| Compound | Symmetry | Case | Functional | Remark | Formation energy [eV] |
|---|---|---|---|---|---|
| RbKMgH4 | I4mm | neutral K-on-Rb antisite, 63-atom cell, from the pure elements | PBEsol+D3(BJ) | doubtful: it includes the strain energy of another functional's geometry | 0.0 |